First-principles data

1. Cu3Au-type Ir3V: GGA-PBEsol phonon-limited resistivity at 300 K 11.3 μΩ cm
2. WC-type NNb, -3% equibiaxial strain in (10-10), other strain components zero: r²SCAN (remark: doubtful) phonon-limited resistivity at 300 K 23.1 μΩ cm; vs expt.: unstrained NNb (fcc, Fm-3m): resistivity 78 μΩ cm
3. AgTeF6 (Fm-3m): GGA-PBEsol phonon-limited resistivity at 300 K 160.3 μΩ cm
4. Ni5SeZn (P4/mmm): GGA-PBEsol phonon-limited resistivity at 300 K 27.1 μΩ cm
5. CaSr2Zn (P4mm): r²SCAN phonon-limited resistivity at 300 K 26.6 μΩ cm
6. Nb2TaW5 (I4/mmm), lattice parameters set to TaW5Mo2 values: r²SCAN phonon-limited resistivity at 300 K 3.6 μΩ cm
7. SrAu2Ge2 (I4/mmm): GGA-PBEsol phonon-limited resistivity at 300 K 22.4 μΩ cm
8. ordered BaGa1.5Al0.5 (Cm): GGA-PBEsol phonon-limited resistivity at 300 K 62.3 μΩ cm
9. VW3 (Immm): GGA-PBEsol phonon-limited resistivity at 300 K 4.1 μΩ cm
10. W5Mo3 (Im-3m): GGA-PBEsol phonon-limited resistivity at 300 K 5.6 μΩ cm
11. LaPt2Y (Amm2): r²SCAN phonon-limited resistivity at 300 K 19.2 μΩ cm
12. Al8Nb2Ni (P4/mmm): r²SCAN phonon-limited resistivity at 300 K 38.9 μΩ cm
13. BW (I41/amd), lattice parameters set to VB values: r²SCAN phonon-limited resistivity at 300 K 8.1 μΩ cm; vs expt.: unstrained BW (β, orthorhombic Bf CrB-type, Cmcm): resistivity 25 μΩ cm
14. MoNi2Ru (I-4m2): r²SCAN phonon-limited resistivity at 300 K 23.1 μΩ cm
15. AgCo2Si2 (P4/mbm): GGA-PBEsol phonon-limited resistivity at 300 K 12.8 μΩ cm
16. TiSi4TaC6 (P3m1), +1.2% biaxial strain in the (10-10) plane: GGA-PBEsol (remark: doubtful) phonon-limited resistivity at 300 K 154.8 μΩ cm